[r²SCAN] 4H-silicon carbide, applied [0001]–[1-100] shear of +3%: energy relative to the unstrained cell = 4.987 meV/atom, shear stress = 5.150 GPa
[PET-OMat-S+D3(BJ) (machine-learned potential)] stannite-type Cu2ZnSiTe4, (100) in-plane biaxial strain of +2.4%: energy relative to the unstrained cell = 6.169 meV/atom, mean in-plane stress, positive in tension = 1.580 GPa
[CHGNet 0.3.0 (machine-learned potential)] ordered Al0.5In0.5P0.25As0.75 (C2/m), under biaxial strain of +3.6% in the (001) plane, other dimensions fixed: energy relative to the unstrained cell = 24.16 meV/atom, mean in-plane stress, positive in tension = 4.299 GPa
[MEAM (force field)] Pt7Ni (Fm-3m), -1% biaxial strain in the (001) plane: energy relative to the unstrained cell = 2.433 meV/atom, mean in-plane stress, positive in tension = -2.745 GPa
[LDA] ordered MgS0.5Se0.5 (R-3m), (0001) in-plane biaxial strain of -3%: energy relative to the unstrained cell = 16.93 meV/atom, mean in-plane stress, positive in tension = -5.141 GPa
[r²SCAN] NaScBi2O6 (R3), (0001) in-plane biaxial strain of -1.5%: energy relative to the unstrained cell = 4.350 meV/atom, mean in-plane stress, positive in tension = -3.341 GPa
[PET-MAD-S 1.6 (machine-learned potential)] AuLiCuPSe4 (I-4), +1.5% uniaxial strain along [001]: energy relative to the unstrained cell = 0.507 meV/atom, uniaxial stress, positive in tension = 0.495 GPa
[SevenNet-0+D3(BJ) (machine-learned potential)] In2GaAsSb2 (P3m1), +1.5% biaxial strain in the (0001) plane: energy relative to the unstrained cell = 2.544 meV/atom, mean in-plane stress, positive in tension = 0.878 GPa